Computed values

compound	system	method	remark	result
OH-terminated amorphous HfO2 (6.7 OH nm⁻²)	reaction C5HF6O2* + H* → Hhfac at a full inhibitor layer of hexafluoroacetylacetone (enol) (bound by Hhfac + OH* → C5HO2F6* + H2O; 2.5 per nm²), supercell area of 1.19 nm²	optB88-vdW//r2SCAN+rVV10	r2SCAN+rVV10 missed its lab check on layers' densities and losses; one patch of a glass that a learned potential made	activation barrier 1.61 eV; reaction energy (to the adsorbed products) 1.59 eV; reaction energy (to the separated products) 2.41 eV; desorption energy of the gaseous product 0.82 eV
otherwise H-terminated Si(001)-(2×1) with rebonded SB steps	reaction PH3(g) → PH2* + H* (dissociative adsorption) at two neighbouring rebonded atoms at a step's foot (bare Si and bare Si), surface supercell of 4.73 nm²	HSE06-D3(BJ)//r2SCAN+rVV10	r2SCAN+rVV10 missed its lab check on barriers	activation barrier (from the adsorbed state) 0.06 eV; transition-state energy (relative to the separated reactants) -1.07 eV; reverse barrier 1.62 eV
clean Si(001)-2x1	reaction PH3(g) → PH2* + H* (dissociative adsorption) at the two atoms of one dimer (bare Ge and bare Ge), surface supercell of 2.36 nm²	RPBE//r2SCAN+rVV10	r2SCAN+rVV10 missed its lab check on barriers; the adsorbed state is at another site	activation barrier (from the adsorbed state) 1.10 eV
OH/NH-terminated β-Si3N4(0001) (6.0 OH/nm², 6.0 NH/nm²)	etch step (*N)2(*NH)SiF + HCl(g) → (*N)(*NH)SiClF + *NH (HCl breaking the Si-N back bond (to *N)), in-plane cell area of 1.50 nm²	HSE06-D3(BJ)//r2SCAN+rVV10 with a CCSD(T) cluster correction	r2SCAN+rVV10 missed its lab check on barriers; the surface is metastable, as it has a lower form	activation barrier (from the adsorbed state) 1.70 eV; transition-state energy (relative to the separated reactants) 1.44 eV; reverse barrier (from an intermediate) 0.17 eV; overall barrier (largest rise from any state to a later one) 1.70 eV
methyl-terminated amorphous SiO2 with residual OH (2.8 Si-CH3 and 1.4 OH per nm²), a model of SiOCH	reaction OH* + PhPO3H2 → C6H6O3P* + H2O (PhPO3H2 = phenylphosphonic acid), supercell area of 1.45 nm²	HSE06-D3(BJ)//r2SCAN+rVV10	r2SCAN+rVV10 missed its lab check on barriers; one patch of a glass that a learned potential made; the slab may have a lower form	activation barrier (from the adsorbed state) 2.03 eV; transition-state energy (relative to the separated reactants) 0.49 eV
bare (0001) face of ruthenium	reaction [C2H3O2]* + TiCl4 → Cl* + [C2H3O2]TiCl3* at a full inhibitor layer of acetic acid (bound by AcOH → C2H3O2* + ½ H2; 7.6 per nm²), supercell area of 1.57 nm²	r2SCAN+rVV10	not checked against measurements; the adsorbed precursor is ionized, so this holds only at about one per cell	activation barrier (from the adsorbed state) 1.86 eV
bare (110) face of tungsten	reaction HCOOH → O2CH* + H* (by O-H scission), supercell area of 1.13 nm²	r2SCAN+rVV10	this method missed its lab check on barriers	activation barrier (from the adsorbed state) 0.68 eV; transition-state energy (relative to the separated reactants) -1.42 eV
bare TiN(100) slab	reaction BuNH2 → C4H10N* + H* (by N-H scission, with the H going to the surface's N; BuNH2 = butylamine), supercell area of 1.16 nm²	r2SCAN+rVV10	this method missed its lab check on barriers	activation barrier (from the adsorbed state) 1.03 eV; transition-state energy (relative to the separated reactants) -0.31 eV